Crystal  Symmetry  System  Method  Remark  χ (semilocal DFT) [eV]  E_vac − E_VBM (semilocal DFT) [eV]
Cu₂InAlS₄ (copper indium aluminum sulfide)  I-4, No. 82  (101) face  r2SCAN+rVV10  -  4.15  5.48
(10-14) ScGa(BO₃)₂ surface  R-3, No. 148  -  DFT (r2SCAN)  -  2.85  7.90
(10-10) SrZnOSe surface  P6₃mc, No. 186  -  r2SCAN+rVV10  -  2.50  5.15
K₂BaTa₂O₇ (potassium barium tantalum oxide)  I4/mmm, No. 139  (001) face  r2SCAN+rVV10  -  1.75  4.33
orthorhombic Sr2Ge  Pnma  (001) surface  DFT (r2SCAN)  about 0.3 eV less on a face of like energy  1.76  2.45
K3Tl(TeO3)2  P-3  (10-11) surface  r2SCAN+rVV10  -  1.32  4.33
LaAsO₄ (lanthanum orthoarsenate)  I4₁/a, No. 88  (001) face  r2SCAN+rVV10  -  2.48  7.46
BaSn₂Br₆ (barium tin bromide)  P-31m, No. 162  (0001) face  r2SCAN+rVV10  -  2.40  5.26
(11-1) Cs₂GeSe₃ surface  C2/m, No. 12  -  r2SCAN+rVV10  about 0.9 eV more on a face of like energy  2.40  4.46
BaSe₃ (barium triselenide)  P-42₁m, No. 113  (101) face  r2SCAN+rVV10  about 0.8 eV more on a face of like energy  3.54  4.86
(102) Ag₂BeSiTe₄ surface  I-4, No. 82  -  r2SCAN+rVV10  -  3.90  5.26
VO(AsO₄) (vanadyl arsenate)  P2₁/c, No. 14  (010) face  DFT (r2SCAN)  -  5.93  8.57
Cd₂Sb₂O₇ (cadmium pyroantimonate)  Fd-3m, No. 227  (211) face  DFT (r2SCAN)  -  5.82  7.13
(0001) Mg₂Al₂Po₅ surface  P-3m1, No. 164  -  r2SCAN+rVV10  -  4.11  4.23
(01-18) CdInSbTe surface  R3m, No. 160  -  r2SCAN+rVV10  -  4.50  5.02
(001) KSmGeSe₄ surface  P2₁, No. 4  -  r2SCAN+rVV10  4f levels left out  2.13  4.16